T-phase (P42/nmc) ZrO2 (001) film with 6 layers of metal ions and vacuum on both sides, indexed with a = 3.6 Å, b = 3.6 Å, c = 5.2 Å, coverage of 1 H2O per 26 Å² on each surface | one-shot HSE06 on r2SCAN+rVV10 orbitals and geometries (remark: not checked against measurements; the film left that phase as it relaxed, and what it became depends on the search) | slab energy in excess of the bulk crystal and free H2O at 0 K, divided by the total area of both surfaces: 0.241 J/m2 | energy with respect to the bulk monoclinic (P21/c) phase and isolated H2O at 0 K: 161.4 meV per cation
the gas-phase oxidative addition Mo(CO)5 + CH3OH → MoH(CH3O)(CO)5 | ωB97M-V//ωB97X-D3(BJ) (remark: this method missed its lab check on activation energies) | 298 K activation enthalpy for the singlet channel measured from the separated-reactant asymptote: 93.3 kJ/mol
the gas-phase reaction Fe(CO)4(CNMe) → Fe(CO)4 + CNMe, CNMe: methyl isocyanide | a collision-limit estimate on ωB97M-V//PBE0-D3(BJ) (remark: not checked against measurements; unsure, as CCSD(T) disagrees; a ground state's spin is unsure) | upper bound on log10(k∞/s⁻¹) at 200 °C: 1.7 | upper bound on log10(k∞/s⁻¹) at 300 °C: 4.7 | upper bound on log10(k∞/s⁻¹) at 400 °C: 6.9
CH2NH* → CH2* + NH* on Pt(111) | optB88-vdW//rev-vdW-DF2 (remark: the same calculation in rev-vdW-DF2 missed its lab check) | forward activation barrier from the adsorbed reactant: 1.79 eV | apparent activation barrier, referenced to the gas-phase reactant: 0.33 eV
freestanding (101)-oriented rutile TiO2 (P42/mnm) film 6 cation layers thick, 2 by 1 cell, each surface having taken up 5 HF for every 50 Å² | one-shot HSE06 on r2SCAN+rVV10 orbitals and geometries (remark: this method missed its lab check; some molecules are loosely bound and turn easily; sensitive to the arrangement of H; the k-mesh can miss a band edge) | ionization energy (IE) from the bulk VBM to the mean vacuum level of the two faces: 8.29 eV
gas-phase reaction e + WH2Cl3 → WH2Cl2 + Cl⁺ + 2e | r2SCAN-D4//ωB97X-D3(BJ) (remark: not checked against measurements; a structure keeps a stray imaginary mode) | thermochemical threshold at 0 K: 16.72 eV
sinoite (Si2N2O), point defect Al_Si, charge +1, spin 1, about C1 symmetry, nucleus: N with 2 Si at 1.69 to 1.71 Å and 1 Al at 1.79 Å, 2.9 Å from the atom with the most spin | hybrid DFT (HSE06) | isotropic part of the nitrogen-14 hyperfine tensor: 3.48 MHz | dipolar hyperfine coupling T of ¹⁴N (A∥ = A_iso + 2T): 1.86 MHz | ¹⁴N nuclear quadrupole coupling constant: -1.25 MHz | asymmetry parameter η: 0.83 | site spin magnetisation (Voronoi-cell integration): 0.074 electrons | l = 0 projected spin population in the atom's PAW sphere: 0.003 electrons
amorphous MgAl2O4, reaction Mg-O + H2O → Mg-OH + H-O of one molecule with one Mg-O bond, at one 2.08 Å bond picked as typical, with the attacked Mg bonded to 5 O, and the leaving O to 1 Al and 3 Mg at angles of 89°, 109° and 128° to the bond | r2SCAN+rVV10 (remark: not checked against measurements; a learned potential made the glass; other bonds change too; the search is unsure in glasses with a metal) | pre-reaction complex (PRC) formation energy from the free gas molecule and the empty glass host: 0.36 eV
bixbyite In2O3 (space group Ia-3), Cu on In's site, charge +1, spin 3/2, on the In site with 6 O at a mean 2.18 Å, about C1 symmetry, nucleus: In with 6 O at 2.11 to 2.26 Å, 3.97 Å from the atom with the most spin | hybrid DFT (HSE06) (remark: the ground state is unsure) | quadrupolar coupling constant CQ of ¹¹⁵In: -135 MHz | asymmetry parameter η: 0.38 | site spin magnetisation (Voronoi-cell integration): -0.007 electrons | l = 0 projected spin population in the atom's PAW sphere: -0.006 electrons | local p-channel spin population (PAW-sphere projection): -0.006 electrons | integrated d spin density inside the atomic PAW sphere: 0.002 electrons
aqueous cleavage of the Si-O bond of SiF2-O in the ring SiF2O(SiH2O)3 (a cluster model of SiO2) by HF with H3O⁺, reactants plus 3 explicit H2O, preformed etchant complex conc. 1 M, associative mechanism | LC-ωPBE-D3(BJ)/SMD//B3LYP-D4 (remark: this method missed its lab check; in ωB97M-V/SMD it lies below a neighboring minimum, so is no barrier from that side) | Gibbs free energy change from the isolated reactants to the second transition state (hydrogen transfer) at 25 °C: 47.8 kJ/mol | Gibbs free energy of TS3 (Si-O bond cleavage) relative to the separated reactants at 25 °C: 49.6 kJ/mol
substitutional N at the O site in a-InGaZnO with In:Ga:Zn = 3:2:1, oxygen position formerly bound to one gallium (1.97 Å) and three indium atoms (2.12, 2.19, 2.22 Å) | DFT (r2SCAN) (remark: a learned potential made the glass; not checked against measurements, and a related check on crystals missed; a single hole may be bound too weakly; one site in one model) | defect correlation energy U_eff: 0.90 eV
single-silanol-terminated (101) surface of α-cristobalite SiO2 with a hydroxyl density of 4.9 nm⁻², etch step (*NH)(*O)2SiF + H2O(g) → (*NH)(*O)SiF(OH) + *OH (H2O breaking the Si-O back bond; NH in place of one of the site's O neighbours), computational cell spanning 1.63 nm² in the surface plane | r2SCAN+rVV10 | Si-O distance at the transition state (a bond that the reaction forms): 1.76 Å | O-H distance at the transition state (a bond that the reaction forms): 1.33 Å | oxygen–hydrogen separation in the transition state for the bond that breaks: 1.12 Å | silicon–oxygen separation in the transition state for the bond that breaks: 2.09 Å | lower bound on the imaginary frequency of the transition state: 715 cm⁻¹